Calculated properties

single Pt atom adsorbed on Mo(110) at a biaxial strain of −3% by transition-state theory on RPBE with r2SCAN+rVV10's prefactor (remark: not checked against measurements) → rate per path of hopping in the easiest direction (25 °C) 2300 s⁻¹, rate per path of hopping in the easiest direction (100 °C) 130000 s⁻¹, rate per path of hopping in the easiest direction (250 °C) 1.3e+07 s⁻¹, rate per path of hopping in the easiest direction (400 °C) 1.6e+08 s⁻¹
S-substituted BAs (F-43m, 1.56% S occupancy on the As site, 5.7×10²⁰ cm⁻³), periodic charge-neutral doping, pristine r2SCAN lattice constants, SOC not included by HSE06 on r2SCAN geometries (remark: not checked against measurements) → Fermi level above the conduction band edge (undoped host with as many electrons in jellium) 0.206 eV
protolytic elimination of HF from RuF5 + HBr to form RuBrF4 in the gas phase by ωB97X-D3(BJ) → Ru-F distance (reacting bond in the first reactant) 1.83 Å, Ru-F Mayer bond order (reacting bond in the first reactant) 0.89, Hirshfeld charge on the Ru in the first reactant 1.02 e, H-Br distance (reacting bond in the second reactant) 1.42 Å, H-Br Mayer bond order (reacting bond in the second reactant) 0.99
perovskite-phase BaTiO3 with Nd occupying 4 of the Ba sites and Al occupying 4 of the Ti sites in 8 formula units, one quasirandom cell, free-standing (stress-free), SG Cc (No. 9) by r2SCAN+rVV10 (remark: not checked against measurements) → effective coordination number of Nd 11.0, largest displacement of Nd from its ideal site 0.16 Å, mean bond length of Ti 1.950 Å, shortest bond of Ti 1.915 Å, effective coordination number of Ti 6, largest displacement of Ti from its ideal site 0.02 Å
c-elemental silicon, substitutional tellurium dopant neighboring a substitutional platinum dopant, charge +1, spin 1/2, about Cs symmetry, nucleus: Si with 1 Pt at 2.32 Å and 3 Si at 2.33 to 2.41 Å, 2.32 Å from the atom with the most spin, mean of 2 alike by PBEsol on HSE06 geometries → net spin on the atom (in its Voronoi cell) 0.051 electrons
the gas-phase dissociation Sc(NMe2)2(OH) → Sc(NMe2)2 + OH by PBE0-D3(BJ)//ωB97X-D3(BJ) (remark: not checked against measurements) → bond dissociation energy at 0 K 5.36 eV
W_Sc at the Σ3 (112)[1-10] STGB in L1₂ Al3Sc, number of solute atoms per unit GB area = 1.22 nm⁻² by LAK + Landauer transport (remark: the same calculation in r2SCAN missed its lab check on pure metals' clean boundaries; may not be converged) → specific resistance added to the clean boundary's 0.26 fΩ m², specific resistance 2.04 fΩ m², mean electron reflection probability 53.3 %, Landauer conductance per area 0.2617 ×10¹⁵ S/m²
amorphous In-Ga-Zn-O (In:Ga:Zn = 2:3:1), Ga atom (with a share of the trapped electrons; neighbours O at 1.86, 1.87 and 1.93 Å; nearest metal Ga at 2.47 Å; 1.64 Å from the defect) at an O vacancy holding one H (charge -1; as H on metal; the missing O was bonded to 1 In, 2 Ga and 1 Zn; nearest metals Ga at 1.6 Å, Ga at 1.8 Å, Zn at 2.5 Å, In at 2.8 Å and Ga at 3.3 Å) by DFT-r2SCAN (remark: a learned potential made the glass; metals trap two of the electrons, and in HSE06 such forms are almost never as stable as charge +1) → gain of s electrons in the atom's sphere (relative to the same atom without the defect) 0.06
4H-SiC(0001) with one OH on every top-layer Si atom, ordered monolayer of the aminosilane C6H17NSi (O-H* + R-SiMe2(NMe2) → O-SiMe2R* + HNMe2, R = ethyl), 2.44 × 10¹⁴ molecules/cm², 1 per cell by rev-vdW-DF2 (remark: this kind of calculation missed its lab check; on the hexagonally stacked one of this polytype's two terraces; such changes were mostly too negative; the uncoated slab has two close forms, which differ in work function) → change in work function on coating (the step in the vacuum level, with no band bending) -0.18 eV
tetragonal SrTiO3 [I4/mcm], F on O's site next to Mg on Ti's site, charge -1, on the O site with 2 Ti at 1.96 Å and 4 Sr at 2.76 Å, atom: Sr with 1 F at 2.60 Å and 11 O at 2.66 to 2.87 Å, 2.6 Å from the defect by PBEsol ΔSCF on r2SCAN geometries (remark: such values missed their lab check, which had only other elements) → core-level Sr 3d binding-energy shift (relative to the perfect crystal) 0.18 eV
aqueous cleavage of the Si-O bond of SiH(SiH3)2-OH (a cluster model of silicon) by F⁻, associative attack at 1 molar etchant, with 3 more water molecules included explicitly by LC-ωPBE-D3(BJ)/SMD//B3LYP-D4 (remark: this method missed its lab check) → Gibbs energy of the product complex relative to the separated reactants (25 °C) 94.6 kJ/mol
bare Co(0001), Mo atom (in ClMoO2; bonded to 2 O and Cl, and to Co of the surface) of the adsorbed product of the step MoO2Cl2 → MoO2Cl* + Cl*, coverage 1.19 per nm² by RPBE ΔSCF on r2SCAN+rVV10 geometries (remark: its lab check passed, but had no case like this; its calibration, in a metal, may not carry over; the product may have lower forms; less sure for a transition metal in a compound) → core-level Mo 3d5/2 binding energy (from the Fermi level, calibrated to one measured line) 229.24 eV
tetragonal BaTiO3 (barium metatitanate) [P4mm], tetragonal perovskite, (011)[100] shear, other stresses relaxed by RPBE (remark: in r2SCAN the structure is unstable, or nearly so, even before it's strained; the structure may change to another form before the highest stress) → true shear stress (at 8.8% shear strain) 5.53 GPa, true shear stress (at 9.2% shear strain) 5.79 GPa, true shear stress (at 9.6% shear strain) 6.06 GPa, true shear stress (at 10.1% shear strain) 6.22 GPa, true shear stress (at 10.5% shear strain) 6.37 GPa, true shear stress (at 11.4% shear strain) 6.49 GPa
inward diffusion of P at the Si-terminated CoSi2(111) surface, 2.0 P atoms/nm², from its most stable site on the surface to that up to 2.58 Å deep by RPBE + harmonic transition-state theory on rescaled rev-vdW-DF2 geometries and vibrations (remark: not checked against measurements; the thin clean slab is slightly more stable with its upper planes slid; the saddle leads to a state with a displaced host atom) → log10 of the rate constant in s⁻¹ (200 °C) -21.2, log10 of the rate constant in s⁻¹ (300 °C) -15.3, log10 of the rate constant in s⁻¹ (400 °C) -11.2
free-standing defect-free H-phase WSe2 monolayer with one Na adatom, at 4% biaxial tensile strain by RPBE on r2SCAN+rVV10 geometries (remark: the same calculation in r2SCAN+rVV10 missed its lab check) → binding energy (at its deepest site, against the free atom, positive if bound) 0.74 eV, energy relative to the free atom (at the transition state for passing through) 3.46 eV
Q³ α-cristobalite SiO2(101) surface (4.9 SiOH nm⁻²), band of the O-H stretch of weakly hydrogen-bonded OH bonded to Si (the higher in wavenumber of 2 such; 3 modes per cell) at the reacting site before the step O-H* + RuCpEt(CO)2 → O-Ru(C5H5)(CO)2* + C2H6, 1.6 nm² surface cell by r2SCAN+rVV10 → mean length of the stretching bonds 0.964 Å, Cartesian force constant between the bond's two atoms (along the bond) 48.9 eV/Å², hydrogen-bond length from H to O 2.55 Å
reaction Rh(Me-amd)(CO)2* → Rh(Me-amd)(CO)* + CO* on Rh(111) precovered with 6.4 CH3 per nm², 1.57 nm² cell, Me-amd: N,N'-dimethylacetamidinate by harmonic transition-state theory on rev-vdW-DF2 (remark: this method missed its lab check on clean surfaces' barriers; the saddle has no imaginary mode on a rigid slab; any barrier to entering the layer is left out; may be too fast, as any rise to the separated fragments isn't counted) → log10 of the reaction probability per collision from the gas (300 °C, if the layer doesn't block it) 0.0
MgZnSe2 [P-4m2], As on Zn's site, an ordered alloy, in the growth that favours it most, with chemical potentials relative to the elements of 0 eV for As and -1.43 eV for Zn by r2SCAN+rVV10 with HSE06 band edges (remark: the defect may not keep this charge in a larger cell; an unsure finite-size correction; not checked against measurements) → formation energy with Fermi level at valence band top (charge +3) 0.06 eV
zinc blende gallium monoarsenide [F-43m], oxygen incorporated on the arsenic sublattice neighboring antisite arsenic on the gallium sublattice, charge +1, C3v symmetry, local vibrational mode: the only one, 2-fold degenerate by PBEsol at r2SCAN's lattice → harmonic wavenumber (64-site cell, one k-point) 407 cm-1
clean m-ZrO2(001), surface Zr atom (bonded to 6 O, and to O of the adsorbate; 1.1 Å below the adsorbate-free surface's top heavy atom) beside reacted MeOH (split into CH3O (on Zr) and H (on O)), adsorbed at an areal density of 0.93/nm² by r2SCAN+rVV10 (remark: the surface is metastable, as it has a lower form; other products may be lower) → shortest bond length Zr-O 2.04 Å, longest bond length Zr-O 2.44 Å, bond length Zr-O (to the adsorbate) 2.17 Å
gas-phase dissociation CoCp(CO)(OH2) → CoCp(CO) + H2O by PBE0-D3(BJ)//ωB97X-D3(BJ) (remark: not checked against measurements; a ground state's spin is unsure) → bond dissociation energy at 0 K 0.27 eV
Nb(110) with 3.3×10¹⁴ Cl/cm² on its terrace, etch step *NbCl3 + *Cl → NbCl4(g) (the Nb is an adatom, and takes Cl from the terrace), 1.23 nm² supercell by transition-state theory on rev-vdW-DF2//r2SCAN+rVV10 (remark: not checked against measurements; a higher saddle may lie on the way; the products lie above the transition state; the saddle may be that of another motion) → log10 of the rate constant of crossing the barrier in s⁻¹ (25 °C) 6.3, log10 of the rate constant of crossing the barrier in s⁻¹ (250 °C) 9.1, log10 of the rate constant of crossing the barrier in s⁻¹ (600 °C) 10.6
gaseous SiMe2(OEt), name: ethoxodimethylsilicon by binary-encounter-Bethe (BEB) theory on G0W0 levels//ωB97X-D3(BJ) (remark: not checked against measurements) → electron energy at the peak of the ionization cross section 72 eV
surface-fluorinated (-111)-oriented monoclinic HfO2 (fluorine areal density 18.3 nm⁻²), surface F atom (bonded to Hf, and to Ta of the adsorbate; 0.1 Å above the adsorbate-free surface's top heavy atom) beside intact adsorbed TaCl5, adsorbed at an areal density of 0.76/nm² by PBEsol ΔSCF on r2SCAN+rVV10 geometries (remark: its lab check passed, but had no case like this; the surface is metastable, as it has a lower form; partly dissociated, with a bond stretched by over 18%; a bond of the surface opens) → core-level F 1s binding energy (from the vacuum level of the adsorbate-free surface, calibrated to one measured line) 692.76 eV